Simulation summary

According to DFT-r2SCAN, CsICl$_2$ (space group R$\bar{3}$m) has an electron effective mass m* of 1.06 mₑ.

At the mBJ+SOC level, ordered Ge$_{0.5}$Si$_{0.5}$C (space group P$\bar{4}$m2) (+0.5% uniaxial strain along [001]) shows an electron effective mass m* of 0.33 mₑ.

At the DFT-r2SCAN level, 3C-GaP (+0.8% biaxial strain in the (001) plane) shows an electron effective mass m* of 0.31 mₑ. Experiment gives GaP (F-43m) an electron mass of 0.25 m_e (n-type, cyclotron mass, B along [100], pulsed-field cyclotron resonance).

According to DFT-PBEsol, RbN$_3$ (space group P4/mmm) (at 4 GPa) has an electron effective mass m* of 0.58 mₑ.

According to PBE+D4, w-AlN (+1% biaxial strain in the (10-10) plane) has an electron effective mass m* of 0.30 mₑ.

At the optB88-vdW level, PbCl$_2$ (space group Fm$\bar{3}$m) shows an electron effective mass m* of 0.49 mₑ.

According to DFT-PBEsol, ordered Sn$_{0.375}$Si$_{0.625}$ (space group P$\bar{4}$3m) has an electron effective mass m* of 0.17 mₑ.

According to WC, fluorite CdF$_2$ (at 9 GPa) has an electron effective mass m* of 0.37 mₑ. Experimentally, CdF2 (Fm-3m) at ambient pressure has an electron mass of 0.4 m_e.

At the PBE+D3 level, zinc blende CdTe (space group F$\bar{4}$3m) shows an electron effective mass m* of 0.06 mₑ. In the lab, it shows an electron mass of 0.11 m_e (298 K).

At the DFT-PBEsol level, BeTe (space group F-43m) shows an electron effective mass m* of 0.34 mₑ.

According to DFT-PBE, B3 AlAs (-1% uniaxial strain along [111]) has an electron effective mass m* of 0.33 mₑ. When unstrained AlAs (F-43m) is measured, the electron mass is 0.71 m_e (low temperature).

At the DFT-r2SCAN level, rock salt AgCl (space group Fm$\bar{3}$m) shows an electron effective mass m* of 0.29 mₑ. Experimentally, it has an electron mass of 0.43 m_e (polaron).

At the DFT-PBE level, AgCs$_2$SbCl$_6$ double perovskite (space group Fm$\bar{3}$m) (at 4 GPa) shows an electron effective mass m* of 0.36 mₑ.

At the revPBE+D3(BJ) level, ZnO (space group F$\bar{4}$3m) (at 3 GPa) shows an electron effective mass m* of 0.15 mₑ. Measurements on ZnO (hexagonal, P63mc) at ambient pressure find an electron mass of 0.27 m_e (300 K).

At the DFT-PBEsol level, ordered AlP$_{0.5}$Sb$_{0.5}$ (space group P$\bar{4}$m2) (-0.75% uniaxial strain along [001]) (remark: doubtful) shows an electron effective mass m* of 0.20 mₑ.

According to DFT-PBEsol, zinc blende Si$_{0.5}$Ge$_{0.5}$ (-1.5% biaxial strain in the (001) plane) (remark: doubtful: the gap is so narrow that the bands may be inverted) has an electron effective mass m* of 0.27 mₑ.

According to GLLB-SC, Al3P2Sb (space group I-4m2) (+0.8% biaxial strain in the (001) plane) has an electron effective mass m* of 0.36 mₑ.

At the DFT-PBEsol level, AlBP$_2$ (space group P3m1) shows an electron effective mass m* of 0.29 mₑ.

At the PBEsol+D3(BJ) level, T2-Al$_2$MgC$_2$ (+1% uniaxial strain along [11-20]) shows an electron effective mass m* of 0.36 mₑ.

At the PBE+D3(BJ) level, CdCl2-type CdBr$_2$ (+4.5% uniaxial strain along [11-20]) shows an electron effective mass m* of 0.27 mₑ.

According to LAK, GaSrSiH (space group P3m1) has an electron effective mass m* of 0.29 mₑ.

At the DFT-PBE level, rock salt NaI (at 0.5 GPa) shows an electron effective mass m* of 0.27 mₑ.

At the DFT-PBE level, B$_2$NP (space group P3m1) shows an electron effective mass m* of 0.42 mₑ.

At the DFT (LDA) level, zinc blende BP (space group F$\bar{4}$3m) shows an electron effective mass m* of 0.31 mₑ. Experimentally, it has an electron mass of 0.67 m_e (zincblende, 300 K).